Simulation summary

PBEsol ΔSCF on r2SCAN+rVV10 geometries gives a surface O atom (bonded to 2 Hf, and to Si of the adsorbate; 0.1 Å below the adsorbate-free surface's top heavy atom) beside reacted trisilylamine (split into H6NSi2 (on Hf) and SiH3 (on O)) on F-terminated monoclinic HfO₂(001) (7.6 bridging F/nm²) (coverage 0.95 × 10¹⁴ cm⁻²) (remark: its lab check passed, but had no case like this; one of several forms of this termination; the surface is metastable, as it has a lower form; other products may be lower) an O 1s BE (vs. E_vac of the adsorbate-free surface, one-point calibration to experiment) of 537.55 eV and a binding energy offset of the oxygen 1s photoemission peak from the substrate's own peak of 1.03 eV. HSE06 ΔSCF on r2SCAN+rVV10 geometries predicts that a surface O atom (bonded to 2 Zr, and to Si of the adsorbate; level with the adsorbate-free surface's top heavy atom) beside intact adsorbed SiH4 on bare m-ZrO₂(1̄11) surface (coverage 0.75 × 10¹⁴ cm⁻²) (remark: its lab check passed, but had no case like this; at best metastable, as a reacted form is lower) has an O 1s BE (vs. E_vac of the adsorbate-free surface, one-point calibration to experiment) of 535.08 eV and a binding energy offset of the oxygen 1s photoemission peak from the substrate's own peak of -0.09 eV. PBEsol ΔSCF on r2SCAN+rVV10 geometries predicts that an O atom (in Cl2OW; bonded to W) of reacted WOCl4 (split into Cl2OW (on Al and O) and 2 × Cl (on Al)) on clean α-Al₂O₃(0001) surface (coverage 0.73 × 10¹⁴ cm⁻²) (remark: its lab check passed, but had no case like this; other products may be lower; less sure, as electrons probably drifted into a level that the hole pulls down) has an O 1s BE (vs. E_vac of the adsorbate-free surface, one-point calibration to experiment) of 536.75 eV and a binding energy offset of the oxygen 1s photoemission peak from the substrate's own peak of 1.29 eV.